compound & symmetry & system & theory & calculated energy gap [eV] & measured \\
\hline
orthorhombic GeS & Pnma & +5.4% shear strain between [100] and [010] & PBEsol0 & 2.30 & unstrained GeS (orthorhombic, Pnma): band gap 1.8 eV \\